Computed values

When hcp Ru (10-12)[1-210] symmetric tilt grain boundary containing Rh (solute on the Ru site 1.3 Å away from the interface plane, boundary area of 0.69 nm² per solute atom) is calculated with r2SCAN meta-GGA (remark: this method missed its lab check), the E_seg vs. substitutional solute in bulk Ru (E_seg < 0: segregation favored) is -0.01 eV.